First-principles data

trigonal ordered InTe0.5Se0.5 (P3m1, No. 156) was studied in PET-OMat-S+D3(BJ) (machine-learned potential), where its G_VRH equals 13.90 GPa, its VRH Young's modulus equals 35.56 GPa, its C11 equals 55.01 GPa, its C12 equals 21.30 GPa, its C13 equals 15.34 GPa and its C33 equals 35.25 GPa.

rhombohedral Rb5CuBiP (rubidium copper bismuth phosphide) (R3m, No. 160) was studied in SevenNet-l3i5 (machine-learned potential), where its G_VRH equals 4.34 GPa, its VRH Young's modulus equals 11.79 GPa, its C11 equals 22.21 GPa, its C12 equals 13.18 GPa, its C13 equals 5.79 GPa and its C33 equals 32.18 GPa.

Sc3HfAg4 (P4/mmm) was studied in MACE-MPA-0 (machine-learned potential), where its G_VRH equals 32.32 GPa, its VRH Young's modulus equals 85.45 GPa, its C11 equals 100.8 GPa, its C12 equals 67.75 GPa, its C13 equals 69.05 GPa and its C33 equals 106.7 GPa.

OsTeSe (P2/m) was studied in PET-OMat-S (machine-learned potential), where its G_VRH equals 70.32 GPa, its VRH Young's modulus equals 177.8 GPa, its Poisson's ratio (Hill) equals 0.265, its speed of sound (longitudinal, polycrystalline) equals 4.637 km s⁻¹, its S-wave velocity of the polycrystalline material equals 2.624 km s⁻¹ and its θ_D from elastic constants equals 312.4 K.